We ran RPBE + transition-state theory with r2SCAN vibrations on Si_ad on Rh/Si-terminated RhSi(101) (MnP prototype) (top atoms shifted to the lowest form found in the cut's own cell) (remark: the same calculation in r2SCAN missed its lab check on pure metals' adatoms) and found that its decimal logarithm of the defect diffusivity in cm²/s for surface migration along [010] at 300 °C is -5.1, its log₁₀ δD (surface mass transport, cm³/s, 100 °C, along [010], stoichiometric) is -26.6, its log₁₀ δD (surface mass transport, cm³/s, 300 °C, along [010], stoichiometric) is -20.7 and its log₁₀ δD (surface mass transport, cm³/s, 400 °C, along [010], stoichiometric) is -19.0. We ran r2SCAN + transition-state theory with r2SCAN vibrations on the Al adatom on Al/Ni-terminated D513 Ni2Al3(01-11) (ideal cut, lowest-energy termination) (remark: this method missed its lab check on pure metals' adatoms; this ideal face wouldn't be stable in equilibrium) and found that its log₁₀(D_⊥ / cm² s⁻¹) of the defect at 300 °C, perpendicular to [100] is -7.7, its log10 of the surface-layer thickness–diffusivity product for mass transport (δD, cm^3 s^-1), 100 °C, across [100], at exact stoichiometry is -22.5, its log10 of the surface-layer thickness–diffusivity product for mass transport (δD, cm^3 s^-1), 300 °C, across [100], at exact stoichiometry is -17.9 and its log10 of the surface-layer thickness–diffusivity product for mass transport (δD, cm^3 s^-1), 400 °C, across [100], at exact stoichiometry is -16.7.